{"formula": "C26H34Br2N2", "sg": "P-1", "xc": "r2SCAN+rVV10", "stiffness matrix element C11 [GPa]": 17.3, "stiffness matrix element C12 [GPa]": 5.1, "stiffness matrix element C13 [GPa]": 8.7, "stiffness matrix element C22 [GPa]": 21.5, "stiffness matrix element C23 [GPa]": 8.6, "stiffness matrix element C33 [GPa]": 20.7}
{"formula": "Sc2AsP", "sg": "P63/mmc", "xc": "DFT (r2SCAN)", "stiffness matrix element C11 [GPa]": 169, "stiffness matrix element C12 [GPa]": 54.2, "stiffness matrix element C13 [GPa]": 59.5, "stiffness matrix element C33 [GPa]": 190, "stiffness matrix element C44 [GPa]": 77.6}
{"formula": "Y2CuZn7", "sg": "P-4m2", "xc": "DFT (r2SCAN)", "stiffness matrix element C11 [GPa]": 104, "stiffness matrix element C12 [GPa]": 77.0, "stiffness matrix element C13 [GPa]": 82.5, "stiffness matrix element C33 [GPa]": 102, "stiffness matrix element C44 [GPa]": 38.3, "stiffness matrix element C66 [GPa]": 36.2}
{"formula": "NaEr(PO4)F", "sg": "C2/m", "xc": "DFT (r2SCAN)", "stiffness matrix element C11 [GPa]": 207, "stiffness matrix element C12 [GPa]": 52.3, "stiffness matrix element C13 [GPa]": 97.3, "stiffness matrix element C22 [GPa]": 271, "stiffness matrix element C23 [GPa]": 59.6, "stiffness matrix element C33 [GPa]": 201}
{"formula": "Na2Te4O9", "sg": "P-1", "xc": "DFT (r2SCAN)", "stiffness matrix element C24 [GPa]": -1.8, "stiffness matrix element C25 [GPa]": 3.9, "stiffness matrix element C26 [GPa]": -6.4, "stiffness matrix element C34 [GPa]": -14.6, "stiffness matrix element C35 [GPa]": 9.8, "stiffness matrix element C36 [GPa]": -4.4}
{"formula": "CaF2", "sg": "P-62m", "xc": "DFT (r2SCAN)", "stiffness matrix element C11 [GPa]": 165, "stiffness matrix element C12 [GPa]": 85.9, "stiffness matrix element C13 [GPa]": 57.4, "stiffness matrix element C33 [GPa]": 157, "stiffness matrix element C44 [GPa]": 51.7}
{"formula": "Sr3Ta4O12", "sg": "Im-3", "xc": "DFT (r2SCAN)", "stiffness matrix element C11 [GPa]": 408, "stiffness matrix element C12 [GPa]": 85.4, "stiffness matrix element C44 [GPa]": 86.7}
{"formula": "CaC", "sg": "C2/m", "xc": "r2SCAN+rVV10", "stiffness matrix element C46 [GPa]": -1.8}
{"formula": "TiSnO4", "sg": "Cmmm", "xc": "DFT (r2SCAN)", "stiffness matrix element C44 [GPa]": 95.6, "stiffness matrix element C55 [GPa]": 132, "stiffness matrix element C66 [GPa]": 42.8}
{"formula": "Sc6FeCo5", "sg": "Immm", "xc": "DFT (r2SCAN)", "stiffness matrix element C44 [GPa]": 58.2, "stiffness matrix element C55 [GPa]": 69.3, "stiffness matrix element C66 [GPa]": 57.3}
{"formula": "HfVAs", "sg": "Pnma", "xc": "DFT (r2SCAN)", "stiffness matrix element C44 [GPa]": 114, "stiffness matrix element C55 [GPa]": 85.3, "stiffness matrix element C66 [GPa]": 144}
{"formula": "(H3O)Cl·H2O", "sg": "P21/c", "xc": "r2SCAN+rVV10", "stiffness matrix element C44 [GPa]": 10.2, "stiffness matrix element C55 [GPa]": 9.8, "stiffness matrix element C66 [GPa]": 10.3, "stiffness matrix element C15 [GPa]": 0.0, "stiffness matrix element C25 [GPa]": 0.7, "stiffness matrix element C35 [GPa]": -3.4}
{"formula": "MgCoCrS4", "sg": "Imma", "xc": "DFT (r2SCAN)", "stiffness matrix element C44 [GPa]": 49.8, "stiffness matrix element C55 [GPa]": 53.7, "stiffness matrix element C66 [GPa]": 24.6}
{"formula": "Zr6Ti12O", "sg": "R-3m", "xc": "DFT (r2SCAN)", "stiffness matrix element C11 [GPa]": 166, "stiffness matrix element C12 [GPa]": 85.2, "stiffness matrix element C13 [GPa]": 77.1, "stiffness matrix element C33 [GPa]": 188, "stiffness matrix element C44 [GPa]": 43.2, "stiffness matrix element C14 [GPa]": -0.5}
{"formula": "LaRhPdAu", "sg": "Pmmm", "xc": "DFT (r2SCAN)", "stiffness matrix element C44 [GPa]": 57.3, "stiffness matrix element C55 [GPa]": 46.3, "stiffness matrix element C66 [GPa]": 48.0}
{"formula": "TaCoP", "sg": "Pnma", "xc": "DFT (r2SCAN)", "stiffness matrix element C11 [GPa]": 432, "stiffness matrix element C12 [GPa]": 206, "stiffness matrix element C13 [GPa]": 163, "stiffness matrix element C22 [GPa]": 406, "stiffness matrix element C23 [GPa]": 196, "stiffness matrix element C33 [GPa]": 421}
{"formula": "C10H6Cl6N2Zn", "sg": "P-4b2", "xc": "r2SCAN+rVV10", "stiffness matrix element C11 [GPa]": 26.8, "stiffness matrix element C12 [GPa]": 13.3, "stiffness matrix element C13 [GPa]": 9.7, "stiffness matrix element C33 [GPa]": 37.2, "stiffness matrix element C44 [GPa]": 4.5, "stiffness matrix element C66 [GPa]": 15.3}
{"formula": "Zr7As2P2", "sg": "Imm2", "xc": "DFT (r2SCAN)", "stiffness matrix element C44 [GPa]": 44.7, "stiffness matrix element C55 [GPa]": 86.7, "stiffness matrix element C66 [GPa]": 95.5}
{"formula": "Ca2AgIrO6", "sg": "P1", "xc": "DFT (r2SCAN)", "stiffness matrix element C11 [GPa]": 174, "stiffness matrix element C12 [GPa]": 82.8, "stiffness matrix element C13 [GPa]": 103, "stiffness matrix element C22 [GPa]": 127, "stiffness matrix element C23 [GPa]": 77.4, "stiffness matrix element C33 [GPa]": 136}
{"formula": "Y2GeMoO8", "sg": "I-4", "xc": "DFT (r2SCAN)", "stiffness matrix element C11 [GPa]": 262, "stiffness matrix element C12 [GPa]": 139, "stiffness matrix element C13 [GPa]": 93.0, "stiffness matrix element C33 [GPa]": 233, "stiffness matrix element C44 [GPa]": 31.6, "stiffness matrix element C66 [GPa]": 39.2}
{"formula": "HTeO3", "sg": "Pna21", "xc": "r2SCAN+rVV10", "stiffness matrix element C44 [GPa]": 33.2, "stiffness matrix element C55 [GPa]": 33.3, "stiffness matrix element C66 [GPa]": 33.9}
{"formula": "double perovskite Sr2DySbO6", "xc": "DFT (r2SCAN)", "stiffness matrix element C44 [GPa]": 79.4, "stiffness matrix element C55 [GPa]": 71.6, "stiffness matrix element C66 [GPa]": 92.2, "stiffness matrix element C15 [GPa]": -0.9, "stiffness matrix element C25 [GPa]": 5.5, "stiffness matrix element C35 [GPa]": -6.6}
{"formula": "Ti5TaC3", "sg": "C2/m", "xc": "DFT (r2SCAN)", "stiffness matrix element C11 [GPa]": 396, "stiffness matrix element C12 [GPa]": 95.4, "stiffness matrix element C13 [GPa]": 152, "stiffness matrix element C22 [GPa]": 387, "stiffness matrix element C23 [GPa]": 98.4, "stiffness matrix element C33 [GPa]": 394}
{"formula": "CaMg14Zr", "sg": "P4/mmm", "xc": "DFT (r2SCAN)", "stiffness matrix element C11 [GPa]": 64.8, "stiffness matrix element C12 [GPa]": 22.8, "stiffness matrix element C13 [GPa]": 36.8, "stiffness matrix element C33 [GPa]": 41.0, "stiffness matrix element C44 [GPa]": 39.7, "stiffness matrix element C66 [GPa]": 33.7}